{"formula": "M-phase (P21/c) ZrO2 (-111) film with 5 layers of metal ions and vacuum on both sides", "case": "O → 2 F substitution, 4 per 44 Å² on each side", "xc": "r2SCAN+rVV10", "remark": "not checked against measurements", "surface relaxation of the metal-layer spacing d_2,3 compared with the bulk crystal (first layer outermost, mean of both surfaces) [%]": 0.3}